Compound; Space group; System; Functional; Result
Sr2VNbO6 (strontium vanadium niobium oxide); C2/m; Lu-on-Sr substitution, 1 in 6; PBEsol; substitution energy 0.72 eV
Mo4S6TeSe; P1; -; rev-vdW-DF2; calculated electronic band gap 0.76 eV